We ran DFT (PBE) on a (1 1 0)-oriented surface of Pb₂SeTe in Pmc2₁, No. 26 (film 15.9 angstroms in thickness) (remark: doubtful: it includes the strain energy of another functional's geometry) and found that its surface energy is 0.07 J/m2.
We ran DFT (PBE) on the (110) surface of Ru2PtCoAl2 in P4mm (8.2 Å film) and found that its surface energy is 1.86 J/m2.